First-principles data

Q: What does r2SCAN meta-GGA give for an In atom (bonded to 6 O; 3.94 Å from the defect) at interstitial H (charge -1; as H on metal; nearest metals Ga at 1.6 Å, Zn at 1.8 Å, Zn at 2.5 Å, Ga at 2.6 Å and Zn at 2.7 Å) in amorphous InGaZnO$_4$ quenched at 3 K/ps (remark: such values missed their lab check, which had only other elements; a learned potential made the glass; usually not the lowest form at this charge)?
A: The ¹¹⁵In nuclear quadrupole coupling constant (C_Q) is -261 MHz and the asymmetry parameter of the nuclear quadrupole interaction is 0.72.